Calculated properties

## tetragonal RbPbInP$_{2}$ [P$\bar{4}$m2]
PBEsol results
electronic DOS in a window of about ±0.2 eV centered on the Fermi energy: 0.327 states/eV per atom

## rhombohedral ordered In$_{0.4}$Al$_{0.6}$As [R3m], +2% isotropic strain within the (0001) plane
LDA results
lattice parameter along the a axis: 4.177 Å
c lattice constant: 49.66 Å
crystal density: 4.550 g/cm3
average nearest-neighbor distance: 2.491 Å
distance from aluminum to the closest atom in its first coordination shell: 2.430 Å
distance from Al to its farthest first-shell neighbor: 2.519 Å